crystal & symmetry & system & functional & remark & result \\
\hline
alpha-quartz silicon dioxide & - & F-C pair (F$_\text{O}$–C$_\text{Si}$), total magnetic moment 0 μB for q = +1 and 1 μB for q = 0, metastable configuration at q = +1 & DFT (r2SCAN) & it has rearranged away from the named sites; such energies were too low in their lab check & classical (Franck-Condon) emission energy for radiative electron capture at charge +1 0.60 eV; vertical optical ionization energy, electron to the conduction band, initial charge state 0 5.08 eV; classical (Franck-Condon) emission energy for radiative hole capture at charge 0 1.53 eV; Franck-Condon photoionization energy for hole release from charge +1 6.01 eV \\
amorphous InGaZnO_x (In/Ga/Zn molar ratio 3/1/1) & - & O atom (bonded to 4 In at 2.05 to 2.53 Å), pristine structure from quench run 7 & LAK on r2SCAN geometries & such values missed their lab check; a learned potential made the glass & NQCC C_Q for ¹⁷O -2.15 MHz \\
Ge(111), with one H on each top Ge atom & - & etch step (*Ge)GeF3 + HF(g) + H2O(g) → *GeH + GeF4(g) + H2O(g) (HF breaking the last Ge-Ge back bond, with H2O as the proton's relay; once the site has reacted with 2 HF), 1.25 nm² cell & r2SCAN+rVV10 & this method missed its lab check on barriers; a barrierless path may exist; a lower path may exist; other bonds change too & E$_{act}$ (adsorbed reactants → TS) 1.96 eV; ΔE‡ measured from the separated reactants 0.93 eV \\
aminated monoclinic HfO$_2$(001) (bridging NH$_2$: 3.8 nm⁻², bridging OH: 3.8 nm⁻²) & - & F atom (in F2N; bonded to N; F-N 1.44 Å) of reacted NF3 (split into F2N (on N) and F (on Hf)), adsorption density 0.95 nm⁻² & HSE06 ΔSCF on r2SCAN+rVV10 geometries & its lab check passed, but had no case like this; the surface is metastable, as it has a lower form; other products may be lower; less sure, as electrons probably drifted into a level that the hole pulls down & F 1s binding energy (referenced to the vacuum level of the adsorbate-free surface, calibrated to one measured line) 691.34 eV \\
near-interface O vacancy in polar-face SiO$_2$/4H-SiC interface model 3 & - & 1.1 Å into the a-SiO$_2$ from interface 1, (0001) Si face of 4H-SiC in contact with SiO$_2$, bonded to 2 Si & DFT (r2SCAN) & one site in one model; a metastable level in HSE06; the same calculation in HSE06 missed its lab check & Fermi level above the 4H-SiC VBM at which charge states +2 and +1 have equal formation energy 0.26 eV; Fermi level above the 4H-SiC VBM at which charge states +1 and 0 have equal formation energy 0.19 eV \\
H_O in a-SnZnO (Sn:Zn = 2:1) & - & E$_F$ = CBM, chemical-potential references ½O$_2$, ½H$_2$ & HISS & a learned potential made the glass; not checked against measurements & site-to-site standard deviation of the formation energy in charge state +1 0.46 eV \\
a-In-Ga-O (cation ratio In:Ga = 3:1) & - & In atom (bonded to 6 O; 2.61 Å from the defect) at interstitial H (charge -1; as a hydroxyl; nearest metals In at 2.6 Å, In at 2.6 Å, In at 2.7 Å, In at 2.7 Å and In at 3.1 Å) & DFT (r2SCAN) & such values missed their lab check, which had only other elements; a learned potential made the glass; metals trap two of the electrons, and in HSE06 such forms are almost never as stable as charge +1; includes a lasting rearrangement of the glass & ¹¹⁵In NQCC (C_Q) -65 MHz; quadrupolar asymmetry parameter η$_Q$ 0.21 \\
amorphous InGaZnO_x (In/Ga/Zn molar ratio 2/3/1) & - & O atom (neighbours Ga at 1.80 Å (which has 5 O), In at 2.04 Å (6 O), Zn at 2.13 Å (6 O)), melt-quench model no. 1, without defects, 1 eV smearing, energy calibration from the experimental ZnO peak position & r2SCAN with half a core hole & such values missed their lab check; a learned potential made the glass & O K-edge onset energy (σ = 0.25 Mb) 531.87 eV; O K-edge XAS intensity-weighted average energy (IWAE, 528–548 eV) 539.11 eV; X-ray absorption peak energy E$_p$ (O K edge, 1st of 4 peaks) 534.6 eV; E$_{peak}$ (O K-edge XAS, 2nd of 4 peaks) 538.6 eV; hν at O K-edge XAS peak 3 of 4 540.2 eV; O K-edge NEXAFS peak position (4th of 4) 544.8 eV \\
a-Ga$_2$O$_3$ & - & reaction Ga-O + NH3 → Ga-NH2 + H-O of one molecule with one Ga-O bond, attack on the Ga of an GaO4 unit at one 1.78 Å bond chosen for a low saddle point, leaving O shared by 2 Ga with a bridging angle of 140° & rev-vdW-DF2 on r2SCAN+rVV10 geometries & the same calculation in r2SCAN+rVV10 missed its lab check on reaction energies; a learned potential made the glass; other bonds change too; the search is unsure in glasses with a metal; the attacked bond doesn't fully break & Δ$_r$E relative to the infinitely separated molecule and glass, negative if exoergic -0.39 eV \\
silicon & - & S-Al pair (S$_\text{Si}$–Al$_\text{Si}$), total magnetic moment 0 μB for q = +1 and 1 μB for q = 0 & DFT (r2SCAN) & this method missed its lab check & (+/0) CTL above the VBM 0.59 eV; (+/0) CTL below the CBM 0.18 eV \\
added B atom in a-TaC & - & largest-void insertion with ionic relaxation, mean of the per-site values & DFT (r2SCAN) & this method missed its lab check; a learned potential made the glass; the glass settled further at some sites; single hops understate the barrier to diffusion & min E$_m$ (single hop) 0.87 eV; solution energy at the saddle point of the lowest-barrier hop, relative to bulk B 1.11 eV \\
orthorhombic titanium disilicide & Cmcm & Nb interstitial & DFT (r2SCAN) & not checked against measurements; it pushes an atom of Ti off its site & heat of solution of Nb from bulk niobium 4.39 eV \\
reaction Ru(acac)3* → Ru(CH3C(O)CC(CH3)O)(acac)2* + H* on Al-terminated RuAl(100) precovered with 4.3 C2H5 per nm² & - & 1.61 nm² cell, acac: acetylacetonate & r2SCAN+rVV10//rev-vdW-DF2 & the same calculation in rev-vdW-DF2 missed its lab check on clean surfaces' barriers & energy barrier for the surface reaction from the adsorbed initial state 2.41 eV; apparent activation energy relative to the gas-phase reactant 1.43 eV; transition-state energy relative to that on the clean surface, both referenced to the gas phase 2.53 eV \\
amorphous InGaZnO_x (In/Ga/Zn molar ratio 10/1/1) & - & O atom (neighbours In at 2.08 Å (which has 5 O), In at 2.09 Å (5 O), In at 2.19 Å (5 O), In at 2.39 Å (6 O)), pristine structure from quench run 5 & r2SCAN ΔSCF & not checked against measurements; a learned potential made the glass & XPS chemical shift ΔE$_b$ of the O 1s level relative to its mean in the defect-free film 0.63 eV \\
monoclinic zirconium dioxide & P2$_1$/c & Si-Nb pair (Si$_\text{Zr}$–Nb$_\text{Zr}$), charge 0, spin 1/2, about C1 symmetry, nucleus: O with 3 Zr at 2.13 to 2.21 Å and 1 Nb at 2.24 Å, 2.24 Å from the atom with the most spin & r2SCAN on HSE06 geometries & - & oxygen-17 quadrupole coupling constant (QCC) -1.36 MHz; spin density integrated over the atom's Voronoi cell 0.028 electrons \\
F at the (21-31) twin boundary in hcp Ru & - & substituting for Ru, 1.07 solute atoms per nm² & LAK + Landauer transport & the same calculation in r2SCAN missed its lab check on pure metals' clean boundaries; may not be converged & solute-induced increase in specific grain boundary resistance 0.075 fΩ m²; RA product 0.853 fΩ m²; ⟨R⟩, average electron reflection probability 56.5 %; ballistic Landauer conductance per unit area 0.6617 ×10¹⁵ S/m² \\
reaction HCl* → Cl* + H* on Ni-terminated δ-Ni2Si(100) (axes b < a < c) precovered with 5.7 Cl per nm² & - & surface cell area 1.05 nm² & harmonic transition-state theory on RPBE//rev-vdW-DF2 & an adsorbed state may be short-lived & decadic logarithm of the forward rate coefficient in s⁻¹ at 200 °C 10.2; decadic logarithm of the forward rate coefficient in s⁻¹ at 300 °C 10.8; decadic logarithm of the forward rate coefficient in s⁻¹ at 400 °C 11.2 \\
the aqueous cleavage of the Si-N bond of Si(NH2)2F-NH2 (a cluster model of silicon nitride) by water (helped by H3PO4) & - & 3 further explicit waters, etchant at 1 mol/L, associative path & ωB97M-V/SMD//B3LYP-D4 & this method missed its lab check; another of the molecules may react from a side branch more easily; ωB97M-V's Si-N barriers are far below those from measured etch rates & gas-phase electronic term ΔE‡_gas of the Gibbs energy of activation at 25 °C 79.7 kJ mol⁻¹; continuum solvation term of the activation Gibbs energy ΔG‡ at 25 °C -40.3 kJ mol⁻¹; zero-point vibrational energy (ZPVE) contribution to the Gibbs energy of activation at 25 °C 6.7 kJ mol⁻¹; thermal enthalpy part of the Gibbs energy barrier at 25 °C -3.5 kJ mol⁻¹; −TΔS‡ at 25 °C 6.1 kJ mol⁻¹ \\
(NH$_2$ + H)/AlN(10$\bar{1}$0) (one Al-NH$_2$ bond per top Al, one N-H bond per top N) & - & surface N atom (bonded to 2 H and Al, and to Zr of the adsorbate; donating an H bond to N; 0.1 Å above the adsorbate-free surface's top heavy atom) beside the adsorbed product of the step N-H* + ZrCp(NMe2)3 → N-Zr(C5H5)(NMe2)2* + HNMe2, adsorption density 1.08 nm⁻² & HSE06 ΔSCF on r2SCAN+rVV10 geometries & its lab check passed, but had no case like this; the product may have lower forms & N 1s binding energy (referenced to the vacuum level of the adsorbate-free surface, calibrated to one measured line) 402.13 eV; N 1s binding energy shift relative to the substrate peak 1.19 eV \\
a-In-Ga-O (cation ratio In:Ga = 1:5) & - & O atom (neighbours Ga at 1.80 Å (which has 4 O), Ga at 1.90 Å (5 O), In at 2.18 Å (6 O)), melt-quench model no. 4, without defects, 1 eV smearing, energy calibration from the experimental ZnO peak position & r2SCAN with a full core hole & such values missed their lab check; a learned potential made the glass & O K-edge onset energy (σ = 0.25 Mb) 532.64 eV; O K-edge XAS intensity-weighted average energy (IWAE, 528–548 eV) 538.74 eV; X-ray absorption peak energy E$_p$ (O K edge, 1st of 2 peaks) 534.2 eV; E$_{peak}$ (O K-edge XAS, 2nd of 2 peaks) 542.0 eV \\
m-ZrO$_2$($\bar{1}$11) fluorinated to 18.0 F per nm² & - & reaction Zr(acac)* + F* + Hacac(g) → Zr(acac)2* + HF(g) at a top Zr atom (originally bonded to 6 F; already out on the surface, 6.4 Å from its lattice site), reconstructed surface, 1.33 nm² cell & RPBE//r2SCAN+rVV10 & not checked against measurements; includes a rearrangement of the surface; the last uptake includes an O atom's return to its site; the surface has many rebuilt forms, and lower ones may exist; the surface is metastable, as it has a lower form & energy of reaction for ligand uptake 0.20 eV \\
amorphous In-Ga-Zn oxide (In:Ga:Zn = 4:1:1) & - & O atom (bonded to 2 In and 1 Ga; 3.51 Å from the defect) at interstitial H (charge -1; as a hydroxyl; nearest metals Zn at 2.4 Å, In at 2.6 Å, In at 2.7 Å, In at 3.0 Å and In at 3.3 Å) & LAK on r2SCAN geometries & such values missed their lab check; a learned potential made the glass; metals trap two of the electrons, and in HSE06 such forms are almost never as stable as charge +1; includes a lasting rearrangement of the glass & NQCC C_Q for ¹⁷O 4.48 MHz \\
isolated rhenium adatom on an unsupported 2H-WSe$_2$ monolayer & - & - & hybrid DFT (HSE06) & the same atoms are lower as another defect; such sites, shapes and spins missed their lab check & total spin magnetisation (q = -1) 0.0 Bohr magnetons; nearest-neighbor Re–W distance in charge state -1 2.22 Å; Bader charge on Re (q = -1) 0.25 e \\
an O vacancy near the interface of HfO2 on GaN(0001) & - & 3.0 Å into the amorphous HfO2 from interface 1, the Ga face, (0001), of GaN against HfO2, total charge +1, reaction: H in the O vacancy → the vacancy + H on a nearby anion & HSE06 + transition-state theory with a kT/h prefactor & one path at one site in one model; not checked against measurements & order of magnitude, log10(k/s⁻¹), of the forward rate with zero-point vibrational energy correction at 125 °C -24.7; order of magnitude, log10(k/s⁻¹), of the forward rate with zero-point vibrational energy correction at 400 °C -9.1 \\
cubic iridium & Fm$\bar{3}$m & Ar hopping between interstitial positions, p(Ar) = 1 bar, dilute-solution approximation, compound formation neglected & r2SCAN + harmonic transition-state theory & not checked against measurements; the small cell strains the interstitial, raising its energy; the small cell strains the saddle, raising its energy & base-10 logarithm of the permeability in atoms per meter per second at 100 °C -212.2; base-10 logarithm of the permeability in atoms per meter per second at 400 °C -110.7; base-10 logarithm of the permeability in atoms per meter per second at 800 °C -63.6 \\
amorphous SiOCN containing 11 atomic percent hydrogen (modeled as Si$_{40}$O$_{40}$N$_{18}$C$_{10}$H$_{14}$) & - & reaction Si-C + CH3OH → Si-OCH3 + H-C of one molecule with one Si-C bond, for one 1.91 Å bond picked to give a low-energy transition state, where C bonded to 4 Si (at 106°, 107° and 122° to the bond) is displaced from Si bonded to 1 O and 3 C & r2SCAN+rVV10 & the glass is a bond-switching model & ZPE correction to the energy of the unreacted molecule next to the bond (relative to the free gas and bare glass) 0.05 eV; ZPE of the transition state minus that of the free gas and the empty glass -0.07 eV; ZPE-corrected minus uncorrected reaction energy (both measured from the free gas and the empty glass) 0.09 eV \\
gallium(III) nitride & - & S-Li pair (S$_\text{N}$–Li$_\text{Ga}$), total magnetic moment 2 μB for q = +1 and 1 μB for q = 0 & HISS & such values missed their lab check & emission bandwidth at 0 K for electron capture by a center of charge +1 0.47 eV \\
the reaction Zn(C2H5)* + WOF4* → Zn(C2H5)F* + WOF3* on W(110) & - & - & rev-vdW-DF2 & this method missed its lab check; a lower path, on which other bonds change too, may exist; only an estimate, as no saddle converged & activation energy relative to the separately adsorbed reactants 1.16 eV \\
Si$_3$H$_8$* → SiH$_3$SiH$_2$SiH$_2$* + H* on Co/Si-terminated CoSi(100) with 1.9 (Cp) per nm² already adsorbed & - & surface cell area 1.56 nm² & harmonic transition-state theory on RPBE//rev-vdW-DF2 & an adsorbate has partly split & log10 of the reverse rate coefficient in s⁻¹ per surface site at 300 °C, for unit coverages of the reacting species 7.1 \\
4H-silicon carbide & P6$_3$mc & defect pair of a vanadium-on-Si substitution and a F-on-C substitution, 4H, charge +2, S = 1, hexagonal C site and quasi-cubic Si site, approximately C1 symmetry & r2SCAN on HSE06 geometries & - & total spin-up minus spin-down population of the C atoms -0.02 electrons; total spin-up minus spin-down population of the F atoms 0.05 electrons; total spin-up minus spin-down population of the Si atoms 0.11 electrons; total spin-up minus spin-down population of the V atoms 1.86 electrons \\
zinc blende GeSi & - & Li interstitial, ordered structure, +1 charge state & HSE06 (partly with r2SCAN force constants) + T-matrix & not checked against measurements; the real, disordered material conducts heat much less well & lowest resonant phonon-scattering frequency, sharp or broad, from the scattering phase shifts 4.9 THz \\
hydroxylated rutile SnO$_2$(110) with terminal OH at 4.7 nm⁻² and bridging OH at 4.7 nm⁻² & - & reaction O-Sn(iPr)(NMe2)2* + H2O → O-Sn(iPr)(NMe2)(OH)* + HNMe2 (co-reactant's ligand exchange; following O-H* + Sn(iPr)(NMe2)3 → O-Sn(iPr)(NMe2)2* + HNMe2; the grafted Sn is bonded to one O of the surface), 1.29 nm² surface cell & transition-state theory on RPBE//r2SCAN+rVV10 & r2SCAN+rVV10 missed its lab check on barriers; a lower path may exist; sensitive to the slab's thickness & log10 of the rate constant in s⁻¹ from the adsorbed state at 300 °C 7.7 \\